Calculations on the reaction Sn* + 4 F* + 2 CH4(g) → Sn vacancy + SnF2(CH3)2(g) + 2 HF(g) at a top Sn atom (originally bonded to 5 O and 1 F) on fluorinated rutile SnO2(110) (9.3 F/nm²) (1.29 nm^2 surface supercell) with ωB97M-V//r²SCAN+rVV10 (remark: r2SCAN+rVV10 missed its lab check on which materials etch; sensitive to the slab's thickness) yield an overall reaction energy per atom removed of 6.86 eV.